Computed values

When monoclinic Pd<sub>2</sub>Co [No. 12] is calculated with hybrid DFT (HSE06) (remark: doubtful: it includes the strain energy of another functional's geometry), the formation enthalpy is -0.25 eV/atom.
When tetragonal Zn<sub>4</sub>Cu<sub>4</sub>Ca [No. 87] is calculated with PBEsol+D3(BJ) (remark: doubtful: it includes the strain energy of another functional's geometry), the formation enthalpy is -0.01 eV/atom.
We ran MACE-MPA-0 (machine-learned potential) on Hf7ZrV6Fe6W4 [R3m] and found that its formation enthalpy is -0.13 eV/atom.
When rhombohedral Ir<sub>4</sub>In<sub>3</sub>YO<sub>14</sub> [No. 166] is calculated with DFT (r2SCAN) (remark: doubtful), the formation enthalpy is -1.56 eV/atom.
We ran BEEF-vdW on orthorhombic CoIrZr<sub>2</sub> [No. 63] and found that its formation enthalpy is -0.60 eV/atom.
When Hg2Zn5S6Se [Cm] is calculated with mBEEF (remark: doubtful: it includes the strain energy of another functional's geometry), the formation enthalpy is -0.66 eV/atom.
We ran PET-OMat-S (machine-learned potential) on AgSn [I4/m] and found that its formation enthalpy is 0.04 eV/atom.
We ran DFT (r2SCAN) on SrCaPt$_2$SiGe$_5$ [Amm2, orthorhombic] and found that its formation enthalpy is -0.64 eV/atom.
When orthorhombic In<sub>2</sub>CuAu<sub>8</sub> [No. 71] is calculated with DFT (r2SCAN), the formation enthalpy is -0.10 eV/atom.
When monoclinic RhCo<sub>3</sub>Mg<sub>2</sub>Ca<sub>4</sub> [No. 5] is calculated with DFT (r2SCAN), the formation enthalpy is 0.05 eV/atom.
We ran hybrid DFT (HSE06) on orthorhombic IrZrP [No. 62] (remark: doubtful: it includes the strain energy of another functional's geometry) and found that its formation enthalpy is -1.38 eV/atom.
We ran DFT (PBEsol) on monoclinic CuI<sub>2</sub>Br [No. 11] and found that its formation enthalpy is -0.36 eV/atom.